Simulation summary

According to SevenNet-0 (machine-learned potential), Co4Sc3LaGe2Si2 (I4mm) (-3% (001) biaxial strain) has a strain energy of 11.66 meV atom⁻¹ and an average in-plane stress (tensile positive) of -3.669 GPa.

At the PBEsol level, ordered Mg0.5Zn0.5Te (Pmn21) (under uniaxial strain of +3% in the [100] direction, other dimensions fixed) shows a strain energy of 4.967 meV atom⁻¹ and a uniaxial stress (tension positive) of 1.933 GPa.

According to rigid-ion Morse (force field), MnZrO3 (R3c) (+1.5% biaxial strain in the (0001) plane) has a strain energy of 4.499 meV atom⁻¹ and an average in-plane stress (tensile positive) of 3.864 GPa.

At the MEAM (force field) level, L12 Co3Ti (-1.5% (110) biaxial strain) shows a strain energy of 5.911 meV atom⁻¹ and an average in-plane stress (tensile positive) of -5.467 GPa.

At the PET-MAD-S 1.6+D3(BJ) (machine-learned potential) level, Ga5InP2Sb4 (P3m1) (-1.5% (0001) biaxial strain) shows a strain energy of 4.545 meV atom⁻¹ and an average in-plane stress (tensile positive) of -1.882 GPa.

According to SevenNet-0 (machine-learned potential), Fe2Sb3 (R-3c) (+0.75% (0001) biaxial strain) (remark: doubtful: it relaxed to a cell whose proportions differ from the given one's by over 8%) has a strain energy of 0.478 meV atom⁻¹ and an average in-plane stress (tensile positive) of 0.520 GPa.

At the HSE06+D3 level, POI3 (Pmn21) (under uniaxial strain of +1.5% in the [001] direction, other dimensions fixed) shows a strain energy of 0.305 meV atom⁻¹ and a uniaxial stress (tension positive) of 0.099 GPa.

According to MACE-MPA-0 (machine-learned potential), InPt2U (I4/mmm) (+2% (001) biaxial strain) has a strain energy of 8.165 meV atom⁻¹ and an average in-plane stress (tensile positive) of 3.211 GPa.